Calculated properties

Task: estimate the r2SCAN meta-GGA result for W3Mg2Cs2O12 in P2_13.
Answer: calculated smallest direct gap including spin–orbit coupling (SOC) 5.38 eV

Q: What does r2SCAN+rVV10 give for Tl3SBr in C2/m?
A: The calculated smallest direct gap including spin–orbit coupling (SOC) is 1.13 eV.

Q: What does r2SCAN meta-GGA give for Bi2Ni2ZrMg in I-42d?
A: The calculated smallest direct gap including spin–orbit coupling (SOC) is 0.30 eV.

Task: estimate the r2SCAN+rVV10 result for Au2ZnCl8 in C2/c.
Answer: calculated smallest direct gap including spin–orbit coupling (SOC) 1.64 eV

Q: What does r2SCAN+rVV10 give for K6Te2Se in Immm?
A: The calculated smallest direct gap including spin–orbit coupling (SOC) is 2.34 eV.

Task: estimate the r2SCAN+rVV10 result for CuLaSrTe2S in Cmcm.
Answer: calculated smallest direct gap including spin–orbit coupling (SOC) 1.29 eV

Q: What does r2SCAN meta-GGA give for PtPdSr2O6 in R-3?
A: The calculated smallest direct gap including spin–orbit coupling (SOC) is 0.45 eV.

Q: What does r2SCAN+rVV10 give for Cs2KHgBr5 in Cmc21?
A: The calculated smallest direct gap including spin–orbit coupling (SOC) is 1.96 eV.

Q: What does r2SCAN meta-GGA give for Pa2Rb2O5F2 in I4/mmm?
A: The calculated smallest direct gap including spin–orbit coupling (SOC) is 2.75 eV.

Q: What does r2SCAN meta-GGA give for Ti2HfCaO7 in P-1?
A: The calculated smallest direct gap including spin–orbit coupling (SOC) is 3.43 eV.

Task: estimate the r2SCAN meta-GGA result for OsBi2SrO8 in Cmmm.
Answer: calculated smallest direct gap including spin–orbit coupling (SOC) 0.33 eV

Task: estimate the r2SCAN+rVV10 result for C16H8F8I4S2 in P-1.
Answer: calculated smallest direct gap including spin–orbit coupling (SOC) 3.39 eV

Q: What does r2SCAN+rVV10 give for In2K3Sb3 in Cmcm?
A: The calculated smallest direct gap including spin–orbit coupling (SOC) is 0.25 eV.

Q: What does r2SCAN meta-GGA give for BiGaPd2Ti2 in I-42d?
A: The calculated smallest direct gap including spin–orbit coupling (SOC) is 0.50 eV.

Q: What does r2SCAN meta-GGA give for double perovskite ReSr2LiO6 in Fm-3m?
A: The calculated smallest direct gap including spin–orbit coupling (SOC) is 2.19 eV.

Q: What does r2SCAN+rVV10 give for BiPbBr5 in P2_1/m?
A: The calculated smallest direct gap including spin–orbit coupling (SOC) is 1.93 eV.